Computed values

| crystal | symmetry | system | functional | result | measured |
|---|---|---|---|---|---|
| rock-salt YN | Fm-3m | +1.5% uniaxial strain along [001] | HSE | ρ<sub>calc</sub> 5.825 g/cm3; mean nearest-neighbour distance 2.433 Å; minimum first-shell coordination distance d<sub>min</sub> of N 2.433 Å; maximum distance from N to its first-shell neighbors 2.477 Å; mean lateral strain ε<sub>lat</sub> -0.308 % | unstrained YN (Fm-3m): density 5.89 g/cm³ (X-ray density) |
| RbCaSbI<sub>6</sub> | P312, no. 149 | - | r²SCAN | ρ<sub>calc</sub> 3.824 g/cm3; mean nearest-neighbour distance 3.125 Å; lattice parameter a 7.959 Å; lattice parameter c 7.984 Å; ⟨d<sub>NN</sub>⟩ (Ca site, 6-fold coordination) 3.134 Å | - |
| LaRh<sub>2</sub>Si<sub>2</sub>C | I4/mmm, no. 139 | - | r²SCAN | ρ<sub>calc</sub> 7.034 g/cm3; mean nearest-neighbour distance 2.153 Å; lattice parameter a 4.028 Å; lattice parameter c 12.01 Å; ⟨d<sub>NN</sub>⟩ (C site, 2-fold coordination) 1.787 Å | - |
| Al<sub>2</sub>VAsO<sub>8</sub> | F-43m, no. 216 | - | HSE | ρ<sub>calc</sub> 4.011 g/cm3; mean nearest-neighbour distance 1.701 Å; lattice parameter a 7.988 Å; mean nearest-neighbour (NN) distance of vanadium for a coordination number of 4 1.693 Å; mean nearest-neighbour (NN) distance of arsenic for a coordination number of 4 1.679 Å | - |